{"formula": "fcc gold", "case": "substitutional niobium atom (Nb_Au), site fraction 1/27", "xc": "LDA (VWN)", "DOS within ~0.4 eV of E_F [states/eV per atom]": 0.497}
{"formula": "ordered Sn₀.₂₅Ge₀.₆₈₇₅Si₀.₀₆₂₅", "sg": "#156", "case": "neutral germanium vacancy (V_Ge) (site 6 of 11), 48-atom simulation cell", "xc": "BEEF-vdW", "DOS within ~0.4 eV of E_F [states/eV per atom]": 0.173}
{"formula": "MgRh₂Ta (100)", "sg": "#139", "case": "4.2 Å slab", "xc": "HISS", "DOS within ~0.2 eV of E_F [states/eV per atom]": 0.610}
{"formula": "AtCsMnO₆", "sg": "#149", "case": "neutral interstitial oxygen (Oᵢ), 27-atom simulation cell", "xc": "GGA-PBEsol", "remark": "doubtful: the cell isn't fully relaxed", "total magnetization of the cell [Bohr magnetons]": 10.39, "maximum local spin moment [Bohr magnetons]": 2.354}
{"formula": "Pt3Cu", "sg": "P4/mmm", "case": "(110) surface, 7.7 Å film", "xc": "vdW-DF2", "remark": "doubtful: it includes the strain energy of another functional's geometry", "surface energy γ [J/m²]": 1.18}
{"formula": "FePt₆V₂", "sg": "#189", "xc": "PBEsol+DMFT", "remark": "not the ground state", "max. long-lived d moment (PM state) [Bohr magnetons]": 2.368, "maximum equal-time d-shell moment [Bohr magnetons]": 2.700}
{"formula": "AuNiPdSn₂", "sg": "#156", "xc": "MACE-MPA-0 (machine-learned potential)", "remark": "without LO-TO splitting", "highest Γ-point phonon frequency [1/cm]": 197}
{"formula": "Mo2Ga2C", "sg": "P63/mmc", "xc": "OFR2", "remark": "doubtful: it includes the strain energy of another functional's geometry", "enthalpy of formation [eV per atom]": -0.18}
{"formula": "La₂P₂Pd₅", "sg": "#123", "xc": "HSE", "DOS within ~0.4 eV of E_F [states/eV per atom]": 0.191}
{"formula": "C₂TaZr (001)", "sg": "#129", "case": "9.1 Å slab", "xc": "HISS", "DOS within ~0.2 eV of E_F [states/eV per atom]": 0.213}
{"formula": "VPtS4", "sg": "C2/m", "case": "sheet, 1 layer", "xc": "v2-sregTM", "theoretical E_g [eV]": 0.00}
{"formula": "chalcopyrite silver indium selenide", "case": "lutetium replacing silver (Lu_Ag), site fraction 1/8", "xc": "vdW-DF2", "substitution energy E_sub [eV]": -2.10}
{"formula": "B3 aluminum phosphide", "case": "chlorine replacing phosphorus (Cl_P), site fraction 1/27", "xc": "HSE", "unit-cell edge length a [Å]": 5.480, "average nearest-neighbor distance at the 4-coordinate dopant site [Å]": 2.644, "relative change in mean atomic volume [%]": 0.202}
{"formula": "Al₂HfSc₄ (101̄1)", "sg": "#166", "case": "8.2 Å slab", "xc": "DFT-LDA", "work function φ [eV]": 3.09}
{"formula": "BaInO₅Ta", "case": "thin (110)-oriented layer, thickness t ≈ 11 Å (ordered-cell indices)", "xc": "GGA-PBEsol", "unit-cell edge length a [Å]": 6.065, "lattice parameter b [Å]": 7.710, "average distance from each atom to its closest neighbor [Å]": 2.034, "thickness between the outermost atoms [Å]": 9.097}
{"formula": "Co₃Si", "sg": "#194", "case": "indium replacing cobalt (In_Co), site fraction 1/18", "xc": "r²SCAN", "DOS within ~0.4 eV of E_F [states/eV per atom]": 1.078}